| Formula | Space group | Case | Functional | Remark | Maximum zone-center phonon frequency (no LO-TO splitting) [cm^-1] | measured |
|---|---|---|---|---|---|---|
| trigonal Hg3 Se1 Te5 Zn3 | P3m1 | at 1.5 GPa | Stillinger-Weber (force field) | without LO-TO splitting | 300 | - |
| tetragonal calcium silver silicide CaAgSi<sub>3</sub> | I4mm | - | PET-MAD-S 1.6 (machine-learned potential) | without LO-TO splitting | 381 | - |
| cubic barium iron hydride Ba<sub>2</sub>FeH<sub>6</sub> | Fm-3m | - | PBEsol | without LO-TO splitting | 1621 | - |
| tetragonal platinum sulfide PtS | P4<sub>2</sub>/mmc | - | r2SCAN | without LO-TO splitting | 474 | - |
| rhombohedral graphite (C) | R-3m | - | rev-vdW-DF2 | without LO-TO splitting | 1558 | C (diamond, Fd-3m): highest zone-centre phonon = 1332 cm⁻¹ (single crystal, Raman) |
| rhombohedral ordered AlP<sub>0.25</sub>Sb<sub>0.75</sub> | R3m | - | PBEsol | without LO-TO splitting | 414 | - |
| tetragonal aluminum tin selenide Al<sub>2</sub>SnSe | I-42d | ε<sub>biax</sub> = +3% in the (110) plane, all other strains zero | r2SCAN | without LO-TO splitting | 332 | - |
| monoclinic ordered Cd<sub>0.5</sub>Hg<sub>0.5</sub>Se<sub>0.5</sub>Te<sub>0.5</sub> | Pm | uniaxial strain ε = -0.8% along [001] | r2SCAN | without LO-TO splitting | 173 | - |